DFT results

When the (10-10) surface of wurtzite CdTe (P63mc) (15.9 Å film) is calculated with PBE0@PBE, the electron affinity (EA) is 3.63 eV. In the lab, CdTe (F-43m) shows an electron affinity of 4.4 eV (approximate value). When a neutral missing silicon atom (site 3 of 5) in Ge₂Si₅C (Pm) (32-atom cell) is calculated with DFT-PBE, the mean outward displacement of first-shell atoms from the defect site is 0.250 angstrom and the max. displacement of host atoms is 0.644 angstrom. We ran DFT-r2SCAN on an indium atom occupying a zinc lattice site in ordered Mg₀.₇₅Zn₀.₂₅O (Pmm2) (under +0.75% of biaxial strain in the (010) plane ({0001} on the underlying hexagonal axes), 1 in 4) and found that its calculated max. energy gap near E_F is 2.149 eV and its calculated ε(lowest unoccupied) − ε(highest occupied) is 0.000 eV. We ran DFT-r2SCAN on a neutral Pb vacancy in a sheet of PbCdTe2 (36-atom cell, from the pure elements) (remark: doubtful: it includes the strain energy of another functional's geometry) and found that its energy of formation is 0.56 eV. We ran DFT (LDA) on a phosphorus atom occupying a germanium lattice site (next to 4 Si) in ordered Sn₀.₂₅Si₀.₂₅Ge₀.₅ (P3m1) (1 in 16) (remark: doubtful: the moment doesn't fit the electron count, so bands are partly filled on this k-mesh) and found that its total spin magnetic moment of the cell is 0.756 μ_B and its largest atomic spin magnetic moment is 0.132 μ_B. When a neutral selenium-on-molybdenum antisite in TaMoS₂Se₂ (P-6m2) (24-atom cell, from the pure elements) is calculated with r²SCAN+D3(BJ)-ATM, the energy of formation is 5.21 eV. When a MnCuInAl(110) slab (P4mm) (6.3 Å film) is calculated with SevenNet-0 (machine-learned potential), the surface formation energy is 0.95 J m⁻². When In3GaSb2P2 (Cmm2) is calculated with PET-MAD-S 1.6 (machine-learned potential), the average volume per atom is 28.6 Å³/atom. When the (11-20) surface of Cs2O (R-3m) (4.3 Å film) is calculated with DFT-PBE, the surface formation energy is 0.08 J m⁻². When the (11-20) surface of LiNbO3-type LiOsO3 (R3c) (10.1 Å film) is calculated with DFT-PBE, the electron work function is 5.23 eV. We ran PBE+D3(BJ) on a neutral S vacancy in WSTe (P-6m2) (24-atom cell) (remark: doubtful) and found that its total spin magnetic moment of the cell is 0.231 μ_B and its largest atomic spin magnetic moment is 0.063 μ_B. We ran HSEsol on a two-dimensional crystal of BiSbSeTe₂ (R3m) (1 layer) and found that its calculated smallest direct gap is 1.690 eV. When a two-dimensional crystal of InGa₂Se₂S (Cm) (1 layer) is calculated with PBE0@PBE, the calculated smallest direct gap is 3.510 eV. When Fe₃CoNi₄ (Pm) is calculated with DFT-PBE, the total magnetic moment per atom is 1.47 μ_B/atom. We ran DFT (LDA) on bcc Ta and found that its density of states within about 0.2 eV of the Fermi energy is 1.315 states/eV per atom and its mean Fermi velocity ⟨v_F⟩ is 6.162 10⁵ m/s. We ran DFT-PBEsol on a LaNi₂Ge₂(100) slab (I4/mmm) (8.3 Å film) and found that its electron work function is 3.96 eV. When the (100) surface of Sr2LaTaAs4 (C2/m) (7.1 Å film) is calculated with DFT-PBE, the average nearest-neighbor distance is 2.801 angstrom, the film thickness (nucleus to nucleus) is 6.117 angstrom and the closest atom–atom distance is 2.658 angstrom. We ran GFN1-xTB (tight binding) on Al₄BP₅ (Cm) and found that its average volume per atom is 19.4 Å³/atom. We ran DFT-PBEsol on an ordered Al₀.₅Ga₀.₅As(11-20) slab (P3m1) (12.0 Å film) and found that its surface formation energy is 0.68 J m⁻². We ran DFT-PBEsol on a TiTaCo₂Si₂(100) slab (Pmn2₁) (3.6 Å film) and found that its electron work function is 4.54 eV. We ran DFT-r2SCAN on Ta substituting for V in Ca3VCAs2 (P-6m2) (1 in 4) (remark: doubtful: it includes the strain energy of another functional's geometry) and found that its substitution energy E_sub is -0.08 eV. When a neutral Te-on-Se antisite in W2SeTe3 (P3m1) (24-atom cell, from the pure elements) is calculated with rev-vdW-DF2, the energy of formation is 0.63 eV. When RbLi₂I₃ (Immm) is calculated with DFT-PBE, the a is 4.762 angstrom, the b-axis lattice constant is 6.214 angstrom, the c is 14.76 angstrom, the theoretical density is 3.651 g cm⁻³, the average nearest-neighbor distance is 2.996 angstrom and the average bond length from Rb to its 8 closest atoms is 3.878 angstrom. When a neutral missing oxygen atom (site 4 of 5) in SrTiGeO₅ (P2₁/c) (32-atom cell) is calculated with DFT-r2SCAN, the total spin magnetic moment of the cell is 2 μ_B and the largest atomic spin magnetic moment is 0.395 μ_B. When Mo₃S₄SeTe (Cm) is calculated with PET-OMat-S+D3(BJ) (machine-learned potential) (remark: without LO-TO splitting), the highest phonon wavenumber at q = 0 (without LO–TO splitting) is 438 cm-1. When a two-dimensional crystal of MnCl₃ (P3₂12) (2 layers) is calculated with rVV10 (remark: not the ground state), the ionization energy is 6.62 eV. When a vacancy-ordered double perovskite Cs₂PtBr₆(110) slab (Fm-3m) (3.8 Å film) is calculated with HSE06@PBE, the ionization energy is 7.07 eV. When a sheet of In2PBr (Pmn21) (2 layers) is calculated with PBE+D3(BJ), the electron effective mass m* is 0.28 m₀. We ran HSE06@PBE on a neutral missing selenium atom (site 3 of 3) in ordered WSe₁.₅Te₀.₅ (P-1) (24-atom cell) and found that its calculated max. energy gap near E_F is 1.068 eV and its calculated ε(lowest unoccupied) − ε(highest occupied) is 1.068 eV. When a Fe₃Ge(111) slab (Pm-3m) (6.2 Å film) is calculated with DFT-PBEsol, the average nearest-neighbor distance is 2.499 angstrom, the film thickness (nucleus to nucleus) is 4.525 angstrom and the closest atom–atom distance is 2.486 angstrom. When a CsKS(110) slab (F-43m) (5.5 Å film) is calculated with DFT-r2SCAN, the ionization energy is 3.11 eV. We ran DFT-HSE06 on a (100) film of WRuO4 (about 10 Å thick ({110} on the underlying tetragonal axes), with S for the outermost O) and found that its largest atomic spin magnetic moment is 0.783 μ_B.